Simulation summary

Within BLYP, Cd6Te5Se (Cm) (remark: doubtful: it includes the strain energy of another functional's geometry) is found to have an energy of formation of -0.53 eV per atom.

Within DFT (r2SCAN), Ni$_{3}$Zn$_{2}$Al (Cmmm, #65) (remark: without LO-TO splitting) is found to have a top optical phonon of 334 cm⁻¹.

ZnHg$_{5}$Te$_{6}$ (I222, #23) was studied in hybrid DFT (HSE06) (remark: doubtful: it includes the strain energy of another functional's geometry), where its energy of formation equals -0.22 eV per atom.

CaV$_{2}$O$_{6}$ (C2/m, #12) was studied in DFT (r2SCAN), where its static permittivity equals 11.2. Measurements on it find a static permittivity of 10.2 (ceramic, microwave frequency).

Within DFT-PBEsol, Zn$_{2}$SnPbSb$_{4}$ (I-4, #82) (at 6 GPa) is found to have a density of states within about 0.2 eV of the Fermi level of 0.079 states/eV per atom.

matlockite-type BaFCl (P4/nmm, #129) (+1.2% shear strain between [001] and [110]) was studied in DFT-PBEsol, where its static permittivity equals 9.0.

ordered In$_{0.5}$Ga$_{0.5}$P$_{0.25}$Sb$_{0.75}$ (Cm, #8) (at 6 GPa) was studied in OFR2, where its calculated smallest direct gap equals 0.593 eV.

Within TASK, Mg3CdO4 (Pmm2) is found to have a hole mass (harmonic mean over directions) of 1.008 m_e.

Within HISS, IrCoCuAl (F-43m, #216) (remark: without LO-TO splitting) is found to have a top optical phonon of 315 cm⁻¹.

KCaP (P-62m, #189) was studied in DFT (r2SCAN), where its mean electron mass equals 0.20 electron masses.

Zn$_{2}$OS (I-42d, #122) (-3.6% biaxial strain in the (100) plane) was studied in DFT-PBEsol, where its energy relative to the unstrained cell equals 13.87 meV/atom and its mean in-plane stress, positive in tension equals -3.894 GPa.

ScCuSi (P6$_{3}$/mmc, #194) was studied in DFT-PBEsol (remark: without LO-TO splitting), where its top optical phonon equals 365 cm⁻¹.

Within DFT-PBEsol, MgZn6Se6Te (R3m) is found to have a shear modulus (Hill average) of 24.31 GPa, a Young's modulus (Hill average) of 64.10 GPa, an elastic constant C11 of 97.85 GPa, an elastic constant C12 of 40.89 GPa and an elastic constant C13 of 35.50 GPa.

Within hybrid DFT (HSE06), Fe2Ni (Fd-3m) (remark: doubtful; without LO-TO splitting) is found to have a top optical phonon of 452 cm⁻¹.

VSe2 (R-3m) was studied in PBEsol+SOC, where its density of states within about 0.4 eV of the Fermi level equals 0.680 states/eV per atom, its largest spin moment on one atom equals 0.715 μB and its largest orbital moment on one atom, in size equals 0.009 μB.

ordered Hg$_{0.5}$Zn$_{0.5}$Se$_{0.375}$S$_{0.625}$ (P1, #1) was studied in DFT-PBEsol, where its highest zone-centre vibration of the computed cell equals 316.6 cm⁻¹ and its energy of mixing from HgZnS2 and HgZnSe2 in the Pna21 structure equals 1.644 meV/atom.

AcHgO$_{6}$I (P312, #149) was studied in r2SCAN+D3(BJ), where its mean electron mass equals 0.43 electron masses.

cubic CaF$_{2}$ was studied in DFT-PBEsol, where its calculated band gap equals 7.20 eV. As measured, it has a band gap of 12.1 eV (bulk).

Within PET-OMat-S (machine-learned potential), Sn$_{3}$Cu$_{2}$In (P-6m2, #187) is found to have a volume of 22.3 Å³ per atom.

Within hybrid DFT (HSE06), Cl₆PRb (C2/m) is found to have a lowest optical phonon at the zone centre (negative if imaginary) of 23.76 cm⁻¹.

Ca$_{2}$Rh$_{3}$Sb (R-3m, #166) was studied in hybrid DFT (HSE06), where its lowest optical phonon at the zone centre (negative if imaginary) equals 86.04 cm⁻¹.

YCu$_{3}$Si$_{2}$ (Cmmm, #65) was studied in DFT-PBEsol, where its bulk modulus equals 131 GPa.

WMoN (C2/m, #12) was studied in DFT (r2SCAN), where its volume equals 12.0 Å³ per atom.

Within AM05, NbTi$_{2}$InB (P4/mmm, #123) (on the lattice of HfTi2InB) is found to have a density of states within about 0.2 eV of the Fermi level of 0.796 states/eV per atom.

Within HISS, B$_{3}$P$_{2}$Bi (P3m1, #156) (on the lattice of B3P2Sb) is found to have a density of states within about 0.4 eV of the Fermi level of 0.041 states/eV per atom.

Al$_{6}$As$_{5}$N (P31m, #157) was studied in DFT (LDA), where its volume equals 19.7 Å³ per atom.

HfPbO$_{4}$ (Cmmm, #65) was studied in DFT (r2SCAN), where its shear modulus (Hill average) equals 79.12 GPa, its Young's modulus (Hill average) equals 207.8 GPa, its Poisson's ratio (Hill average) equals 0.313, its longitudinal speed of sound in a polycrystal equals 5.561 km/s and its transverse speed of sound in a polycrystal equals 2.902 km/s.

Au$_{2}$SiSe$_{3}$ (Cmc2$_{1}$, #36) (on the lattice of Au2SiS3) was studied in r2SCAN+D3(BJ) (remark: without LO-TO splitting), where its top optical phonon equals 459 cm⁻¹.

Mo$_{3}$Pt (P2/m, #10) was studied in hybrid DFT (HSE06), where its lowest optical phonon at the zone centre (negative if imaginary) equals 69.22 cm⁻¹.

RuPt (P4/mmm, #123) (+4.5% shear strain between [100] and [001]) was studied in DFT-PBEsol (remark: without LO-TO splitting), where its top optical phonon equals 225 cm⁻¹.

Cd$_{2}$SiS$_{4}$ (I-42m, #121) (on the lattice of Hg2SiS4) was studied in DFT (r2SCAN), where its lowest optical phonon at the zone centre (negative if imaginary) equals 63.69 cm⁻¹, its mean electronic relative permittivity equals 4.846, its long-wavelength refractive index (mean over directions) equals 2.201 and its birefringence (extraordinary less ordinary index) equals 0.010.

NbTiGe (I4/mmm, #139) was studied in DFT (r2SCAN), where its volume equals 16.4 Å³ per atom.